Simulation summary

## Na2Ni(AsO4)(CO3) (P2_1/m)
r²SCAN+U results
valence band effective density of states N_v at room temperature: 1.8e+20 cm^-3
ΔE to next VB (same spin): 0.00 eV
separation of the valence-band edges of the two spin channels: 0.61 eV

## Ba4YNp3O12 (C2/m)
r2SCAN results
valence band effective density of states N_v at room temperature: 7.1e+20 cm^-3
ΔE to next VB (same spin): 0.00 eV
separation of the valence-band edges of the two spin channels: 0.01 eV

## NaPa2UO8 (F222)
r2SCAN results
valence band effective density of states N_v at room temperature: 7.6e+20 cm^-3
ΔE to next VB (same spin): 1.81 eV
separation of the valence-band edges of the two spin channels: 1.87 eV

## RbCo2SnCl8 (R-3)
r²SCAN+U+rVV10 results
valence band effective density of states N_v at room temperature: 5.5e+20 cm^-3
ΔE to next VB (same spin): 1.01 eV
separation of the valence-band edges of the two spin channels: 1.13 eV

## K3GdP2 (Ibam)
r²SCAN+rVV10 results
valence band effective density of states N_v at room temperature: 4.2e+19 cm^-3
ΔE to next VB (same spin): 0.16 eV
separation of the valence-band edges of the two spin channels: 0.18 eV

## Rb3UPu3S8 (R-3m)
r²SCAN+rVV10 results
valence band effective density of states N_v at room temperature: 1.3e+20 cm^-3
ΔE to next VB (same spin): 0.00 eV
separation of the valence-band edges of the two spin channels: 1.92 eV

## KCuP3O9 (P1)
r2SCAN results
valence band effective density of states N_v at room temperature: 9.6e+20 cm^-3
ΔE to next VB (same spin): 0.94 eV
separation of the valence-band edges of the two spin channels: 0.69 eV

## KBiVBr6 (P-31c)
r²SCAN+U+rVV10 results
valence band effective density of states N_v at room temperature: 2.8e+20 cm^-3
ΔE to next VB (same spin): 0.00 eV
separation of the valence-band edges of the two spin channels: 1.41 eV

## KNiIrBr6 (P312)
r²SCAN+U+rVV10 results
valence band effective density of states N_v at room temperature: 4.7e+20 cm^-3
ΔE to next VB (same spin): 0.01 eV
separation of the valence-band edges of the two spin channels: 0.01 eV

## Sr3YFe2O8 (Cm)
r²SCAN+U results
valence band effective density of states N_v at room temperature: 1.1e+20 cm^-3
ΔE to next VB (same spin): 0.36 eV
separation of the valence-band edges of the two spin channels: 0.75 eV

## chromium niobate (CrNbO4) (I-4m2)
r²SCAN+U results
valence band effective density of states N_v at room temperature: 8.4e+19 cm^-3
ΔE to next VB (same spin): 0.39 eV
separation of the valence-band edges of the two spin channels: 1.51 eV

## LiSrPuSe3 (P21/m)
r²SCAN+rVV10 results
valence band effective density of states N_v at room temperature: 2.2e+19 cm^-3
ΔE to next VB (same spin): 0.31 eV
separation of the valence-band edges of the two spin channels: 1.21 eV

## Rb3PaNp3S8 (R-3m)
r²SCAN+rVV10 results
valence band effective density of states N_v at room temperature: 8.7e+20 cm^-3
ΔE to next VB (same spin): 0.32 eV
separation of the valence-band edges of the two spin channels: 2.59 eV

## EuAlTeO6 (P312)
r2SCAN results
valence band effective density of states N_v at room temperature: 2.7e+20 cm^-3
ΔE to next VB (same spin): 0.03 eV
separation of the valence-band edges of the two spin channels: 0.35 eV

## CaV4O4(PO4)4 (P-1)
r²SCAN+U results
valence band effective density of states N_v at room temperature: 8.4e+20 cm^-3
ΔE to next VB (same spin): 0.05 eV
separation of the valence-band edges of the two spin channels: 0.73 eV

## TlPuH2Cl8 (P-1)
r²SCAN+rVV10 results
valence band effective density of states N_v at room temperature: 6.6e+19 cm^-3
ΔE to next VB (same spin): 0.26 eV
separation of the valence-band edges of the two spin channels: 0.29 eV

## Na2Cr2US6 (C2/m)
r2SCAN results
valence band effective density of states N_v at room temperature: 1.6e+20 cm^-3
ΔE to next VB (same spin): 0.06 eV
separation of the valence-band edges of the two spin channels: 1.37 eV

## BaMg30MnO32 (P4/mmm)
r²SCAN+U results
valence band effective density of states N_v at room temperature: 8.3e+20 cm^-3
ΔE to next VB (same spin): 0.22 eV
separation of the valence-band edges of the two spin channels: 1.67 eV

## Sc3CrO6 (R-3)
r²SCAN+U results
valence band effective density of states N_v at room temperature: 3.7e+20 cm^-3
ΔE to next VB (same spin): 0.04 eV
separation of the valence-band edges of the two spin channels: 1.34 eV

## CrTiSnO6 (P4_2nm)
r²SCAN+U results
valence band effective density of states N_v at room temperature: 9.4e+19 cm^-3
ΔE to next VB (same spin): 0.00 eV
separation of the valence-band edges of the two spin channels: 0.24 eV

## Cs2Ag2UTe4 (C2/m)
r²SCAN+rVV10 results
valence band effective density of states N_v at room temperature: 3.7e+19 cm^-3
ΔE to next VB (same spin): 0.33 eV
separation of the valence-band edges of the two spin channels: 0.17 eV

## MnIn2PuO8 (Cmmm)
r2SCAN results
valence band effective density of states N_v at room temperature: 4.7e+19 cm^-3
ΔE to next VB (same spin): 0.06 eV
separation of the valence-band edges of the two spin channels: 0.50 eV

## LiAg2MnCl6 (P1)
r²SCAN+U results
valence band effective density of states N_v at room temperature: 3.8e+20 cm^-3
ΔE to next VB (same spin): 0.03 eV
separation of the valence-band edges of the two spin channels: 0.11 eV

## PuTiO3Cl (C2/m)
r2SCAN results
valence band effective density of states N_v at room temperature: 1.2e+21 cm^-3
ΔE to next VB (same spin): 0.00 eV